When GeSi3O8 (P2/m) (lattice fixed to that of ZrSi3O8) is calculated with PBE, the calculated min. direct gap is 2.400 eV.

We ran PBEsol on GeBiInSe4 (I-4m2) and found that its volume is 25.8 Å³ per atom.

We ran PBE on ScCuS2 (scandium copper sulfide) (P3m1) (external pressure of 3 GPa) and found that its a is 3.715 Å, its length of lattice vector c is 5.958 Å, its ρ_calc is 4.026 g cm⁻³, its mean nearest-neighbour distance is 2.333 Å, its distance from copper to the closest atom in its first coordination shell is 2.252 Å and its longest Cu bond length in the first coordination shell is 2.296 Å. Experimentally, ScCuS2 (trigonal, P3m1) at ambient pressure has a = 3.733, c = 6.098 Å (single crystal).

When Ta2O5 (tantalum oxide) (Pmm2) ((001) biaxial strain, ε = -3%) is calculated with HSE06@PBE, the calculated band gap is 4.03 eV. In experiments on unstrained Ta2O5 (phase not stated), the band gap is 4.2 eV (300 K).

We ran LDA on Al4InAs4Sb (Imm2) (under uniaxial strain of -1.2% in the [100] direction) and found that its mh* (harmonic average over directions) is 0.179 m_0, its total energy per atom referenced to zero strain is 1.088 meV per atom and its uniaxial normal stress (compression negative) is -1.168 GPa.

When Li5PS4Cl2 (Amm2) (under uniaxial strain of +1.5% in the [010] direction) is calculated with r2SCAN, the longest Li bond length in the first coordination shell is 2.701 Å.

When NbSnO4 (niobium tin oxide) (Cmmm) (external pressure of 9 GPa) is calculated with r2SCAN+rVV10, the electronic density of states near the Fermi level (within about 0.2 eV) is 0.232 states/eV per atom.

When PbSi7C8 (P3m1) (at 12 GPa) is calculated with MACE-MPA-0+D3(BJ) (machine-learned potential), the volume is 10.7 Å³ per atom.